AM05 predicts that Ru2TaTi (space group Cmmm, no. 65) has a N(E) within ~0.4 eV of EF of 1.048 states/eV per atom.

r²SCAN+SOC gives an Al_Ga^{0} center (site 1 of 3) in Al4Ga3P2As5 (space group R3m, no. 160) (56-atom cell, from the pure elements) (remark: doubtful: it includes the strain energy of another functional's geometry) an E_form of -0.36 eV.

PBEsol+D3(BJ) predicts that a V_As^{0} center (site 2 of 4) in GaIn4As4Sb (space group Cm, no. 8) (30-atom cell) has a computed HOMO-LUMO energy gap ΔEHL of 0.000 eV.

GAM gives the AlPd8Fe2 (100) surface (space group C2/m, no. 12) (13.2 Å film) a total magnetic moment per atom of 0.76 μ_B/atom.

r2SCAN meta-GGA gives the Mo5WNb4 (110) surface (space group P4/mmm, no. 123) (9.0 Å film) a computed E_gap of 0.00 eV.

MS-PBEl gives CaGe2As2 (space group R-3m, no. 166) a N(E) within ~0.2 eV of EF of 0.057 states/eV per atom.

HSE12s predicts that an In_V center (site 2 of 2) in IrV2WO8 (space group Imm2, no. 44) (1 in 6) has a N(E) within ~0.4 eV of EF of 0.001 states/eV per atom, a net spin magnetisation per cell of 7 Bohr magnetons and a maximum atom-resolved spin moment of 1.611 Bohr magnetons.

SOGGA predicts that the V2BiYO8 (100) surface (space group I-4m2, no. 119) (10.8 Å film) (remark: doubtful: it includes the strain energy of another functional's geometry) has a surface energy σ of 0.45 J m⁻².

DFT (PBEsol) gives an Al_Sn center in SnLiBr3 (space group R3c, no. 161) (1 in 8) a net spin magnetisation per cell of 1 Bohr magnetons and a maximum atom-resolved spin moment of 0.352 Bohr magnetons.

r²SCAN+D3(BJ) gives a 2D sheet of TiZr2HfS8 (space group Pm, no. 6) (1 layer) an energy of cleavage of 0.35 J m⁻².

r²SCAN+SOC gives a Zr_Ta center in Mo2NbTa (space group P4/mmm, no. 123) (1 in 8) a substitution energy of 0.68 eV.

r2SCAN meta-GGA gives the (101) surface of Rh3Ni4 (space group I4/mmm) (7.8 Å film) a work function Φ of 4.44 eV.

MACE-MPA-0 (machine-learned potential) gives a Rh_Co center (site 1 of 3) in Co4IrRu2Ti (space group C2/m, no. 12) (1 in 16) a substitution energy of -0.31 eV.

r2SCAN meta-GGA gives the RhIrTi2 (001) surface (space group Cmcm, no. 63) (6.4 Å film) a work function Φ of 4.45 eV.

AK13 gives In4Al5GaAs8Bi2 (space group C2, no. 5) an effective mass of electrons of 0.09 m₀.

optPBE-vdW predicts that ZnCoLa (space group P-62m, no. 189) has a N(E) within ~0.2 eV of EF of 0.685 states/eV per atom.